DFT results

Calculations on S on O's site next to interstitial Na in α-quartz SiO2 (space group P3221) (charge 0, spin 1/2, about C1 symmetry, nucleus: O with 2 Si at 1.59 to 1.69 Å, 1.69 Å from the atom with the most spin) with r2SCAN on HSE06 geometries (remark: in a test radical the isotropic part was over 25% off the all-electron value) yield an isotropic hyperfine parameter a for ¹⁷O of -160 MHz and an electron–nuclear dipolar coupling constant T for ¹⁷O (A∥ = A_iso + 2T) of -11.9 MHz.

Calculations on the yttrium-yttrium pair (Y_Al–Y_Al) in sapphire (Al2O3) (charge +2, spin 1, about C1 symmetry, nucleus: O with 4 Al at 1.88 to 2.02 Å, 2.46 Å from the atom with the most spin) with PBEsol on HSE06 geometries yield an isotropic hyperfine parameter a for ¹⁷O of -4.35 MHz, an electron–nuclear dipolar coupling constant T for ¹⁷O (A∥ = A_iso + 2T) of -10.8 MHz, a quadrupolar coupling constant χ of oxygen-17 of -0.88 MHz and a Voronoi atomic spin population ρ of 0.135 electrons.

With DD-PBE0 on HSE06 geometries, we obtain for the hydrogen-scandium pair (H_i–Sc_Hf) in monoclinic HfO2 (space group P2_1/c, no. 14) (charge +1, spin 1/2, about C1 symmetry, nucleus: O with 3 Hf at 2.02 to 2.21 Å, 2.74 Å from the atom with the most spin) an isotropic hyperfine parameter a for ¹⁷O of -9.23 MHz, an electron–nuclear dipolar coupling constant T for ¹⁷O (A∥ = A_iso + 2T) of -10.1 MHz, a quadrupolar coupling constant χ of oxygen-17 of -0.99 MHz and a Voronoi atomic spin population ρ of 0.058 electrons.

With PBEsol on HSE06 geometries, we obtain for the germanium-chlorine pair (Ge_Zr–Cl_O) in monoclinic ZrO2 (charge 0, spin 1/2, on the O site with 3 Zr at a mean 2.09 Å, about C1 symmetry, nucleus: O with 1 Ge at 1.99 Å and 2 Zr at 2.09 Å, 1.99 Å from the atom with the most spin) (remark: this charge is never the stable one) an isotropic hyperfine parameter a for ¹⁷O of -17.0 MHz, an electron–nuclear dipolar coupling constant T for ¹⁷O (A∥ = A_iso + 2T) of -7.74 MHz, a quadrupolar coupling constant χ of oxygen-17 of -2.66 MHz and a Voronoi atomic spin population ρ of 0.053 electrons.